DFT results

GGA-PBEsol gives Ir2RhNb (P4/mmm) a DOS within ~0.2 eV of EF of 0.418 states/eV per atom, an average vF of 6.100 10⁵ m/s, a VRH shear modulus G of 203.1 GPa, a polycrystalline Young's modulus (Hill) of 504.8 GPa, an elastic tensor component C11 of 535.9 GPa and an elastic tensor component C12 of 213.5 GPa.

r2SCAN+rVV10 predicts that ZrPt2S2Se4 (C2/m) (on the lattice of ZrSn2S2Se4) has a mean nearest-neighbor separation of 2.505 Å and an average distance from the Pt site to its 6 nearest neighbors of 2.492 Å.

r2SCAN+D3(BJ)-ATM predicts that Hf2YN3 (P-3m1) (uniaxially strained by +1% along [0001]) has a cell volume per atom of 12.4 Å3/atom.

r2SCAN+D3(BJ)-ATM gives CaSe2 (C2/c) (remark: doubtful) a total (electronic + ionic) dielectric constant of 17.7.

AM05 gives ZrKAsO5 (C2/c) a calculated band gap of 2.77 eV.

DD-PBE0 gives SrC2 (P42/mnm) a calculated smallest direct gap of 4.645 eV.

r²SCAN predicts that PdTl2Cl3Br (Amm2) (+1.6% uniaxial deformation along [001], cell otherwise fixed) has a lowest zone-center optical phonon frequency (negative if imaginary) of 30.60 1/cm, a mean electronic dielectric constant ε∞ of 3.745 and an isotropically averaged refractive index n(λ → ∞) of 1.935.

PET-OMat-S (machine-learned potential) gives Al2GaInN4 (P-42m) (+2% (001) biaxial strain, out-of-plane dimension fixed) a strain energy of 10.75 meV atom⁻¹ and a direction-averaged in-plane stress σip (positive for tension) of 6.797 GPa.